Simulation summary

corundum (aluminium oxide), Ta substituting for Al, charge -3, spin 1/2, about C1 symmetry, nucleus: Al with 6 O at 1.72 to 2.02 Å, 3.5 Å from the atom with the most spin / HSE06 hybrid DFT (remark: this charge is never the stable one; the isotropic part lacks core polarization) / ²⁷Al isotropic hyperfine coupling constant 14.2 MHz / ²⁷Al dipolar hyperfine coupling b (A∥ = a_iso + 2b) 0.97 MHz
wurtzite aluminum nitride (space group P6_3mc), C substituting for N next to Sc substituting for Al, charge 0, spin 1/2, about C3v symmetry, nucleus: Al with 4 N at 1.90 to 1.91 Å, 2.84 Å from the atom with the most spin / PBEsol on HSE06 geometries (remark: the isotropic part lacks core polarization) / ²⁷Al isotropic hyperfine coupling constant 6.71 MHz / ²⁷Al dipolar hyperfine coupling b (A∥ = a_iso + 2b) 0.49 MHz